Simulation summary

compound; symmetry; case; theory; ε(0)
K₂TeBr₄I₂; I4/m, No. 87; +1.5% isotropic strain within the (001) plane; r2SCAN; 9.3